hydroxyl-covered (0001) face of alpha-Al2O3 with 15.3 bridged OH groups/nm², band of the antisymmetric C-H stretch of CH3 bonded to C (4 modes per cell) at the reacting site after the step O-H* + Hf(MeCp)2Me(OMe) → O-Hf(MeCp)2(OMe)* + CH4, 1.4 nm² per periodic cell
functional: PBEsol
remark: not checked against measurements; the product may have lower forms; rough, from few k-points
infrared intensity (per cell, summed over both in-plane directions): 45 km/mol

amorphous indium gallium zinc oxide with an atomic ratio of In:Ga:Zn = 1:1:2, Zn atom (bonded to 5 O at 1.94 to 2.17 Å), pristine structure from quench run 1
functional: r²SCAN with semicore states
remark: such values missed their lab check; a learned potential made the glass; the sign means little, as η is near 1
quadrupole coupling C_Q of ⁶⁷Zn: 24.2 MHz

pristine copper (100) substrate, surface Cu atom (bonded to 12 Cu; 1.7 Å below the surface's top heavy atom; one of 16 alike)
functional: PBEsol ΔSCF on r²SCAN+rVV10 geometries
core-level Cu 2p3/2 binding energy (from the Fermi level, calibrated to one measured line): 932.77 eV
core-level Cu 2p3/2 binding-energy shift (relative to the substrate's own line): -0.04 eV

extra Zn atom in porous organosilicate glass (SiCOH) with two methyl groups to three Si, E_F − E_VBM = E_g/2
functional: r²SCAN+rVV10 on r²SCAN geometries
remark: not checked against measurements; the glass is a bond-switching model; no lower charge was tried
most stable charge state: 0.00 e

GaEt3 adsorbed on Si0.5Ge0.5(100)-(2×1), with one Cl on each dimer atom, molecularly adsorbed at 0.82 per nm²
functional: rev-vdW-DF2//r²SCAN+rVV10
remark: not checked against measurements; one random arrangement of the alloy; at best metastable, as a reacted form is lower in r2SCAN+rVV10
adsorption energy (negative if bound): -0.50 eV

ZnO in the flat-layer P6_3/mmc-type hexagonal structure (planarity imposed), 4.17% of cation sites occupied by Sr, relaxed lattice parameters and positions (zero stress), one Zn46Sr2O48 SQS, no configurational averaging
functional: r²SCAN+rVV10
volume per cation site: 23.02 Å³
c/a ratio: 1.306

gas-phase reaction RuBr3 + SiH4 → RuHBr2 + SiH3Br
functional: CCSD(T)//PBE0-D3(BJ)
remark: not checked against measurements; the program warned about an electronic state
reaction enthalpy at 298 K: -57.6 kJ/mol

amorphous SiO2 with 4.1 OH per nm², tetrakis(dimethylamido)hafnium adsorbed on a full inhibitor layer of butylphosphonic acid (bound by BuPO3H2 + OH* → PC4H10O3* + H2O; 3.4 per nm²), less one molecule per cell,, 1.45 nm² cell
functional: transition-state theory on ωB97M-V//r²SCAN+rVV10
remark: not checked against measurements; one patch of a glass that a learned potential made; the slab has a lower form; with estimated vibrations
Arrhenius activation energy of molecular desorption (250 °C): 1.43 eV
log10 of the rate constant of molecular desorption in s⁻¹ (150 °C): 5.3
log10 of the rate constant of molecular desorption in s⁻¹ (250 °C): 8.5
log10 of the rate constant of molecular desorption in s⁻¹ (350 °C): 10.7

gaseous pyridine, C atom (bonded to H, N and C; one of 2 alike), free molecule
functional: r²SCAN on r²SCAN+rVV10 geometries
Bader charge of C (ground state): 0.57 e
Bader charge of C (with the core hole, counting its charge): -0.69 e

Ce-doped t-ZrO2 (P42/nmc, 6.25% Ce on cation sites), epitaxially strained to the (111) plane of the polar phase at +3% biaxial strain, in its own lowest-energy orientation, single Zr30Ce2O64 SQS
functional: r²SCAN
remark: not checked against measurements; the tetragonal cell is distorted, and is tetragonal only on average
shortest edge of the pseudocubic cell: 5.154 Å
middle edge of the pseudocubic cell: 5.189 Å
longest edge of the pseudocubic cell: 5.305 Å

bare Ru(0001), W atom (in Cl3W; bonded to 3 Cl, and to 4 Ru of the surface) of the adsorbed product of the step WCl4* → WCl3* + Cl* (earlier: WCl5 dissociates at its bond to Cl), coverage 0.99 per nm²
functional: PBEsol ΔSCF on r²SCAN+rVV10 geometries
remark: its lab check passed, but had no case like this; its calibration, in a metal, may not carry over; the product may have lower forms; less sure for a transition metal in a compound
core-level W 4f7/2 binding energy (from the Fermi level, calibrated to one measured line): 31.94 eV

self-trapped holes (a peroxide at charge +2) in amorphous InGaZnO4 of low density (5.53 g/cm³), on atoms within a few Å of an O site at the top of the valence band, originally bonded to Zn at 1.89 Å, Zn at 1.91 Å, In at 2.13 Å
functional: HSE06
remark: a learned potential made the glass; not checked against measurements, and a related check on crystals missed; a single hole may be bound too weakly; one site in one model
transition level below conduction band (+2/+1): 1.72 eV
transition level below conduction band (+1/0): 1.86 eV
transition level above valence band (+2/+1): 0.65 eV
transition level above valence band (+1/0): 0.51 eV

Kr–Tl pair (neutral atoms, isolated), state: lowest found, energy reference: free atoms
functional: scalar-relativistic PBE0
remark: not checked against measurements; lacks spin-orbit coupling, which matters here
interaction energy (3 Å apart): 0.168 eV
interaction energy (3.25 Å apart): 0.045 eV
interaction energy (3.5 Å apart): 0.000 eV

formation of Al(CH3CH(CH2)CH3)2F* and IrF5* from Al(CH3CH(CH2)CH3)2* and IrF6* on the Al/Ir termination of IrAl(110)
functional: optB88-vdW//rev-vdW-DF2
remark: this method puts whole depositions too far uphill; the surface itself rearranges; a bond is so stretched that an adsorbate may be little more than its pieces
reaction energy (each species adsorbed separately): -2.76 eV

the Σ3 (111)[1-10] symmetric tilt grain boundary in bcc Mo, pulled along its normal at 0 K with the lateral lattice held, 30-site bicrystal 4.5 Å across at its narrowest with boundaries 14 Å apart, 520 eV cutoff
functional: RPBE
remark: not checked against measurements; usually a few % past an instability
ideal tensile strength (the highest normal stress): 33.9 GPa

gaseous SrI, name: strontium monoiodide
functional: ωB97M-V//ωB97X-D3(BJ)
remark: not checked against measurements; probably a little low, as the bonds to iodine come out too short
anion vertical detachment energy: 1.26 eV

ligand exchange reaction [Fe(H2O)6]³⁺ + C3H3N2⁻ → [Fe(C3H4N2)(OH)(H2O)4]²⁺ + H2O in water, ligand, in any protonation state: pyrazole
functional: ωB97M-V/C-PCM//B3LYP-D4 with no outer waters
remark: the same calculation in ωB97M-V/SMD missed its lab check
log10 of the binding constant at 25 °C: 38.2

cyclo[C(CH2CH3)(SiI2)CHCHCHCH] adsorbed on Si-terminated IrSi(011) (axes b < a < c)
functional: r²SCAN+rVV10//rev-vdW-DF2
remark: the same calculation in rev-vdW-DF2 missed its lab check
formation energy (against CH4(g), SiH4(g), HI(g) and H2(g)): 2.69 eV

monoclinic HfO2, space group P21/c, anion-doped with nitrogen (3.12% of anion sites) and containing 1.56% compensating oxygen vacancies, pseudomorphic to the polar phase's (111) plane biaxially strained by -2%, adopting its own minimum-energy orientation, Hf32O61N2 cell
functional: r²SCAN
remark: not checked against measurements; the monoclinic phase is strongly distorted
mean static permittivity (at fixed strain): 20.5
static permittivity normal to the film (at fixed strain, with its long axis at about 55° to the film's normal, its twofold axis at about 55° to the film's normal and the normal within its acute angle): 21.0
mean optical permittivity: 4.63
lowest principal static permittivity (at fixed strain): 14.9
middle principal static permittivity (at fixed strain): 20.5
highest principal static permittivity (at fixed strain): 26.1

elementary step SiIN(C(CH3)(NCH(CH3)2))(CH(CH3)2)* → SiN(C(CH3)(NCH(CH3)2))(CH(CH3)2)* + I* over NiSi2(111) with Si termination
functional: rev-vdW-DF2
remark: not checked against measurements
reaction energy (each species adsorbed separately): -0.22 eV

C3≡Si• dangling bond near the Al2O3/4H-SiC(0001) interface, 0.8 Å into the 4H-SiC from interface 1, the Si face, (0001), of 4H-SiC against Al2O3, total charge 0, reaction: Si• + H2 → Si-H + H
functional: HISS
remark: one path at one site in one model; the same calculation in HSE06 missed its lab check
forward barrier: 0.54 eV
reverse barrier: 0.10 eV
reaction energy (final less initial state): 0.44 eV

Σ59 (7-13)[11-2] symmetric tilt grain boundary in rock-salt MgO
functional: PBEsol
remark: from thin grains and few k-points, so it can be tenths of an eV off; the two grains' band edges are offset, which narrows the gap
highest occupied level relative to the bulk valence band maximum: 0.07 eV
lowest empty level relative to the bulk conduction band minimum: -1.13 eV

m-HfO2, As interstitial migration, path: the lowest for long-range travel within one plane, charge -1
functional: HSE06
remark: not checked against measurements
migration barrier: 1.73 eV
migration volume (positive if pressure raises the barrier): 16.4 Å³
slope of the migration barrier with tensile biaxial strain in the (001) plane: -40 meV/%
slope of the migration barrier with tensile strain under uniaxial stress along [100]: -115 meV/%

CHCCHO_ads on cobalt (0001)
functional: optB88-vdW//rev-vdW-DF2
remark: the same calculation in rev-vdW-DF2 missed its lab check
adsorption energy (negative if bound): -3.21 eV
formation energy (against CH4(g), H2O(g) and H2(g)): 3.57 eV